First-principles data

PET-OMat-S (machine-learned potential) predicts that CaPd2Sn (R-3m) (+1.5% uniaxial strain along [1-100]) has a lowest zone-center optical phonon frequency (negative if imaginary) of 71.18 1/cm.